Calculated properties

At the G0W0@r²SCAN level, orthorhombic MgAlBO4 (Pnma) shows a computed difference between the direct and fundamental G0W0 band gaps without excitonic effects of 0.09 eV.
At the G0W0@r²SCAN level, TlTeF5 (Pnma) shows a computed difference between the direct and fundamental G0W0 band gaps without excitonic effects of 0.49 eV.
According to G0W0@r²SCAN, orthorhombic Be2AlPN4 (Pmn2_1) has a computed difference between the direct and fundamental G0W0 band gaps without excitonic effects of 0.14 eV.
According to G0W0@r²SCAN, rhombohedral NaAl(CO3)2 (R-3) has a computed difference between the direct and fundamental G0W0 band gaps without excitonic effects of 0.58 eV.